Calculated properties

DFT-PBEsol gives Au5Sb (R32) a cell parameter a of 5.193 angstrom and a cell parameter along the c axis of 13.96 angstrom.

DFT-PBEsol gives In on the Si site (next to 1 Co and 3 Ni) in NiCo2Si6 (P-3m1) (1 of 24 replaced) a cell parameter a of 3.794 angstrom, a cell parameter along the c axis of 9.285 angstrom, a doped-site bond distance d_avg, averaged over the 4 nearest neighbours of 2.457 angstrom and a change in cell volume per atom of 2.157 %.

DFT (LDA) gives O on the N site in willemite-II Si3N4 (1 of 16 replaced) a cell parameter a of 6.441 angstrom, a doped-site bond distance d_avg, averaged over the 3 nearest neighbours of 1.811 angstrom and a change in cell volume per atom of 0.702 %.

PBE+D3(BJ) predicts that P on the Se site (next to 2 Re and 1 W) in ReW3S6Se2 (Cm) (25% P substitution) has a cell parameter a of 12.34 angstrom, a unit-cell edge length b of 3.175 angstrom, a cell parameter along the c axis of 10.94 angstrom, a doped-site bond distance d_avg, averaged over the 3 nearest neighbours of 2.422 angstrom and a change in cell volume per atom of -0.600 %.

rev-vdW-DF2 predicts that SnMo3S8 (P-6m2) has a cell parameter a of 3.276 angstrom and a cell parameter along the c axis of 24.41 angstrom.

DFT-PBE predicts that Nb on the W site in MoW2Si6 (C222) (12.5% Nb substitution) has a cell parameter a of 4.635 angstrom, a unit-cell edge length b of 8.046 angstrom, a cell parameter along the c axis of 6.614 angstrom, a doped-site bond distance d_avg, averaged over the 10 nearest neighbours of 2.649 angstrom and a change in cell volume per atom of 0.582 %.

DFT-PBE gives NbTiZrN3 (Imm2) a cell parameter a of 3.121 angstrom, a unit-cell edge length b of 4.433 angstrom and a cell parameter along the c axis of 9.435 angstrom.

DFT-r2SCAN gives B on the N site (site 2 of 4) in V2Nb3CN4 (Amm2) (25% B substitution) a cell parameter a of 2.773 angstrom, a unit-cell edge length b of 2.913 angstrom, a cell parameter along the c axis of 26.05 angstrom, a doped-site bond distance d_avg, averaged over the 6 nearest neighbours of 2.356 angstrom and a change in cell volume per atom of 4.244 %.